Task: estimate the r²SCAN result for LaCuGa3 [#129] (face: (0 0 1), rich: Ga).
Answer: surface energy of the most stable (001) termination in the Ga-rich limit 1.07 J/m2 and work function of the most stable (001) termination in the Ga-rich limit 2.90 eV